Calculated properties

crystal	space group	case	functional	remark	result
Rh$_3$Ir$_5$	P4/mmm, no. 123	-	DFT (r2SCAN)	-	shear modulus 208 GPa; Young's modulus 519 GPa
Hf(0001)/Ba$_3$V$_2$O$_8$(0001)	-	-	r²SCAN+rVV10 with HSE06 band edges	this method failed a lab check: a barrier's change between two metals on one substrate	electron barrier 0.504 eV; hole barrier 4.84 eV
CaNiN (calcium nickel nitride)	P4$_2$/mmc, no. 131	(001) face, non-spin-polarized	DFT (r2SCAN)	-	surface energy 1.45 J/m²
ZnCl$_2$(010)/InGaSb$_2$(100) [zincblende (110)], fit 3	-	-	r²SCAN+rVV10 with HSE06 band edges	-	valence offset (film less substrate) -3.12 eV; conduction offset (film less substrate) 2.33 eV
GaSe(0001) (P6$_3$/mmc) with a SrAg$_5$(0001) overlayer	-	-	r²SCAN+rVV10	-	shortest distance across 2.81 Å; interface dipole -0.250 eV
Sc$_5$GeTe$_4$	I4/m, no. 87	-	r²SCAN+rVV10	-	density 5.50 g/cm³; energy above competing phases 24 meV/atom; cohesive energy 4.81 eV/atom; states at Fermi level 0.61 per eV per atom
P21/m PbTi3O7(101) on R-3m RbYS2(11-20)	-	-	r²SCAN+rVV10 with HSE06 band edges	-	valence offset (film less substrate) -1.16 eV; conduction offset (film less substrate) -1.09 eV
Pnnm NiSb2(110) on I41/a BaWO4(001)	-	-	r²SCAN+rVV10 with HSE06 band edges	this method failed a lab check: a barrier's change between two metals on one substrate	electron barrier 2.23 eV; hole barrier 3.99 eV
Cu(111)/MgGeAs$_2$(001)	-	-	r²SCAN+rVV10 with HSE06 band edges	this method failed a lab check: a barrier's change between two metals on one substrate	electron barrier 1.11 eV; hole barrier 0.398 eV
Ni$_3$N(10-11)/Rb$_2$P$_3$(111)	-	-	r²SCAN+rVV10 with HSE06 band edges	this method failed a lab check: a barrier's change between two metals on one substrate	electron barrier 0.258 eV; hole barrier 1.10 eV
La$_2$Zr$_2$O$_7$(110)/CsPbCl$_3$(110)	-	-	r²SCAN+rVV10 with HSE06 band edges	-	valence offset (film less substrate) -1.55 eV; conduction offset (film less substrate) 2.45 eV
GaN/Al$_{0.8125}$In$_{0.1875}$N heterojunction on GaN(0001)	-	-	HSE06 with spin–orbit coupling	-	electron barrier from the first layer into the second 0.309 eV; theoretical first layer's gap 3.22 eV; theoretical second layer's gap 3.67 eV
bilayer with In2Se3-tet on top of BiI$_3$	-	-	r²SCAN+rVV10 with HSE06 band edges	this method failed a lab check: barrier for holes	hole barrier from the lower sheet into the upper -1.31 eV
HfS$_3$(001)/PtO$_2$(010)	-	-	r²SCAN+rVV10 with HSE06 band edges	-	valence offset (film less substrate) 0.915 eV; conduction offset (film less substrate) 0.739 eV
cubic CdS(100) with a TiN(100) overlayer	-	-	r²SCAN+rVV10	this method failed a lab check: work of separation	work of separation 0.857 J/m²
P42/mnm IrO2(100) on P-4m2 CdZnTe2(112) [zincblende (110)], fit 3	-	-	r²SCAN+rVV10	this method failed a lab check: work of separation	work of separation 1.26 J/m²